Simulation summary

According to DFT (PBEsol), CoAl6Sn2 (space group P-62m) has a Wulff-shape surface energy Σγ_hkl A_hkl/ΣA_hkl of 0.836 J/m2, a fractional area of the dominant set of symmetry-equivalent faces on the Wulff polyhedron of 54 %, a flatness of the equilibrium crystal habit of 1, an elongation of the crystal's equilibrium form of 1.23, a degree of sphericity of the equilibrium crystal habit of 0.93 and an E_form (5 nm NP) of 0.012 eV per atom.
According to r2SCAN meta-GGA, HfZr2C2 (space group C2/m) has a Wulff-shape surface energy Σγ_hkl A_hkl/ΣA_hkl of 2.03 J/m2, a fractional area of the dominant set of symmetry-equivalent faces on the Wulff polyhedron of 55 %, a flatness of the equilibrium crystal habit of 1.02, an elongation of the crystal's equilibrium form of 1.04, a degree of sphericity of the equilibrium crystal habit of 0.86 and an E_form (5 nm NP) of -0.623 eV per atom.